Simulation summary

Q: What does optPBE-vdW give for orthorhombic Fe3Ga2SiGe3 (Cmcm)?
A: The electronic DOS in a window of about ±0.4 eV centered on the Fermi energy is 0.463 states/eV per atom.